| Compound | Symmetry | Functional | Refractive index | Birefringence | measured |
|---|---|---|---|---|---|
| vanadium(V) oxide | Imm2 | r2SCAN, of the electrons alone, at long wavelengths | 2.385 | 0.396 | V2O5 (Pmmn): refractive index = 2.42 |
| Ca2CdAs2 | Cmc2_1 | r2SCAN, of the electrons alone, at long wavelengths | 3.032 | 0.087 | - |